[HSE06//r2SCAN+rVV10] H-saturated Si(111) (one H bonded to each top Si atom) after 2.6 HF per nm² have been adsorbed, periodic surface cell, 1.15 nm² in area (remark: a rebuilt layer, which a real surface needn't reach; r2SCAN+rVV10 missed its lab check on level shifts): valence band maximum of the slab relative to vacuum = -5.73 eV, E_CBM − E_vac of the slab = -3.92 eV
[r2SCAN+rVV10] low-quartz SiO₂ (0001) surface capped with F at 9.7 atoms per nm², etch step (*O)2SiF2 + COF2(g) → (*O)SiF3 + *OCOF (COF2 breaking the Si-O back bond), simulation box with 1.44 nm² in-plane area (remark: one edge is a state of the slab's back): E_HOMO (slab, before reaction, vs. vacuum) = -9.36 eV, position of the slab's lowest empty level prior to reaction, with the vacuum level set to zero = -2.79 eV